Calculations on triclinic BiSb7O12 (P1, no. 1) with DD-RSH-CAM yield a computed minimum vertical band gap of 3.672 eV.
With r2SCAN+D3(BJ), we obtain for trigonal MgAl2SnO6 (P-3m1, no. 164) (pressurized to 6 GPa) a computed minimum vertical band gap of 0.590 eV.
With GGA-PBEsol, we obtain for orthorhombic Cs2Cu2ZrTe4 (C222, no. 21) (-2.25% (001) biaxial strain) a computed minimum vertical band gap of 1.482 eV.
With GLLB-SC, we obtain for monoclinic Ga2Si2O7 (C2/m, no. 12) a computed minimum vertical band gap of 6.436 eV.
Calculations on rhombohedral MgLa2HfO6 (R-3, no. 148) (fixed MgLa2GeO6 cell) with vdW-DF-cx yield a computed minimum vertical band gap of 4.693 eV.
With HSE06+D3, we obtain for trigonal Mg2Sc2S3Te2 (P-3m1, no. 164) a computed minimum vertical band gap of 2.721 eV.
Calculations on orthorhombic In2Al3PAs4 (Imm2, no. 44) (+2% (001) biaxial strain) with evGW@r2SCAN yield a computed minimum vertical band gap of 1.886 eV.
With HSEsol, we obtain for monoclinic Li2AgAsSeS3 (Cm, no. 8) a computed minimum vertical band gap of 2.400 eV and a median of the optical transition energies of 5.802 eV.
Calculations on a 2D sheet of WMoS3Te (biaxial strain ε_∥ = +1.6%) with r²SCAN yield a computed minimum vertical band gap of 1.409 eV.
Calculations on Ba2SH2 (I4/mmm) with HSE yield a computed minimum vertical band gap of 3.380 eV and a median of the optical transition energies of 7.165 eV.
With HSE, we obtain for LiNb13O33 (C2/m) (+2.25% shear strain between [100] and [010]) (remark: doubtful: the cells may differ in a second way, such as a distortion that only some of them made, so their differences needn't come from the stated change) a computed minimum vertical band gap of 3.762 eV, an orientationally averaged effective hole mass (harmonic average) of 7.372 m_0 and a strain-induced change in total energy of 0.214 meV atom⁻¹.
With HSE06+D3, we obtain for triclinic ICl3 (P-1, no. 2) a computed minimum vertical band gap of 2.995 eV and an orientationally averaged effective hole mass (harmonic average) of 2.256 m_0.
Calculations on dolomite CaMgC2O6 (R-3, no. 148) with evGW0@r2SCAN yield a computed minimum vertical band gap of 9.865 eV.
With HSE06+D3(BJ), we obtain for rhombohedral PtZr2S3Se3 (R3, no. 146) a computed minimum vertical band gap of 1.913 eV and a median of the optical transition energies of 3.873 eV.
With HSE, we obtain for orthorhombic ZnSiO3 (Pnma, no. 62) (fixed ZnGeO3 cell) a computed minimum vertical band gap of 4.411 eV and a median of the optical transition energies of 12.41 eV.
Calculations on tetragonal CaZnSiGeN4 (I-4, no. 82) (+2% (001) biaxial strain, out-of-plane dimension fixed) with HSE yield a computed minimum vertical band gap of 3.607 eV, a strain-induced change in total energy of 10.47 meV atom⁻¹ and a mean biaxial stress (tension positive) of 7.110 GPa.